According to r²SCAN, La1 O2 Te1 Y1 [I4mm, no. 107] has a ΔHf of -3.26 eV atom⁻¹.
According to r²SCAN, O6 Pu1 Rb3 Tl2 [C2/m, no. 12] has a ΔHf of -1.78 eV atom⁻¹.
According to r²SCAN, Au4 In7 Y3 [C2/m, no. 12] has a ΔHf of -0.60 eV atom⁻¹.
According to r²SCAN+rVV10, Al1 H1 S1 [Pnnm, no. 58] has a ΔHf of -0.69 eV atom⁻¹.
According to r²SCAN, Ta2NiRh [P4mm] has a ΔHf of -0.38 eV atom⁻¹.
According to r²SCAN, BaSrHgSn [F-43m] has a ΔHf of -0.74 eV atom⁻¹.
At the r²SCAN+rVV10 level, In1 P1 S4 [P-1, no. 2] shows a ΔHf of -0.46 eV atom⁻¹.
At the r²SCAN+U level, Am1 Cr1 O6 Sr2 [P21/c, no. 14] shows a ΔHf of -2.90 eV atom⁻¹.
At the r²SCAN level, C3 In3 Sc2 Zr4 [C2/c, no. 15] shows a ΔHf of -0.78 eV atom⁻¹.
According to r²SCAN+U+rVV10, I6 Mn1 Pu1 [P-31m, no. 162] has a ΔHf of -0.98 eV atom⁻¹.
At the r²SCAN level, Ga1 Ir3 W2 [P4/mmm, no. 123] shows a ΔHf of -0.36 eV atom⁻¹.
According to r²SCAN, Hf1 O6 Rb2 U1 [Fm-3m, no. 225] has a ΔHf of -3.10 eV atom⁻¹.
At the r²SCAN+rVV10 level, Ac2 In1 Na1 Te4 [P2/m, no. 10] shows a ΔHf of -1.43 eV atom⁻¹.
According to r²SCAN, Au2 Cu3 Pd3 [Pmmm, no. 47] has a ΔHf of -0.11 eV atom⁻¹.
At the r²SCAN level, Ge2 Hf1 Zr1 [Pmc21, no. 26] shows a ΔHf of -0.78 eV atom⁻¹.
According to r²SCAN, Ca3 Cu2 Mg7 [R-3m, no. 166] has a ΔHf of -0.07 eV atom⁻¹.
According to r²SCAN, Al3 Cu1 Mg1 [P21/m, no. 11] has a ΔHf of -0.08 eV atom⁻¹.
According to r²SCAN+U, B1 Mn1 Ni2 O5 [Pbam, no. 55] has a ΔHf of -1.90 eV atom⁻¹.
At the r²SCAN+rVV10 level, C37H18Cl12O6P2 [R3] shows a ΔHf of -0.20 eV atom⁻¹.
According to r²SCAN, Ga2 Rh1 Y8 [C2/m, no. 12] has a ΔHf of -0.41 eV atom⁻¹.
At the r²SCAN level, Al4 Gd1 O12 Pr3 [R32, no. 155] shows a ΔHf of -3.55 eV atom⁻¹.
According to r²SCAN, Cs1 Ga1 O2 [Cmce, no. 64] has a ΔHf of -2.00 eV atom⁻¹.
According to r²SCAN, KNa2AlO3 [Pnma] has a ΔHf of -2.24 eV atom⁻¹.
At the r²SCAN+rVV10 level, Ba3CaBi6Se13 [P21/m] shows a ΔHf of -1.16 eV atom⁻¹.
At the r²SCAN level, Co1 Cr1 Ir2 [Pmm2, no. 25] shows a ΔHf of -0.07 eV atom⁻¹.
At the r²SCAN level, Sr2IrZn3Ga4 [P-4m2] shows a ΔHf of -0.43 eV atom⁻¹.
According to r²SCAN+rVV10, Ag1 Cl6 Cs1 Pb2 [P1, no. 1] has a ΔHf of -1.43 eV atom⁻¹.
According to r²SCAN, Co4 Ge2 Hf1 [P42/mnm, no. 136] has a ΔHf of -0.25 eV atom⁻¹.
According to r²SCAN+rVV10, Ag2 Cu1 Se4 Sn1 [I-4, no. 82] has a ΔHf of -0.24 eV atom⁻¹.
According to r²SCAN, Au1 Mo3 N1 [Pm-3m, no. 221] has a ΔHf of -0.10 eV atom⁻¹.
According to r²SCAN, Ni2 Se3 Zn1 [P-3m1, no. 164] has a ΔHf of -0.32 eV atom⁻¹.
According to r²SCAN, YCo4B4 [P42/n] has a ΔHf of -0.44 eV atom⁻¹.